Computed values

hcp Ti, zirconium on a lattice site, on 1 of 36 sublattice sites / PBEsol / electronic DOS in a window of about ±0.4 eV centered on the Fermi energy 1.216 states/eV per atom
hexagonal SnGaCu<sub>6</sub> (space group P-6m2, no. 187), mercury replacing gallium, on 1 of 6 sublattice sites / PBEsol / electronic DOS in a window of about ±0.4 eV centered on the Fermi energy 0.283 states/eV per atom
W7Mo (space group P-4m2) / PBEsol / electronic DOS in a window of about ±0.4 eV centered on the Fermi energy 0.468 states/eV per atom
body-centered cubic Au / MS2 / electronic DOS in a window of about ±0.4 eV centered on the Fermi energy 0.282 states/eV per atom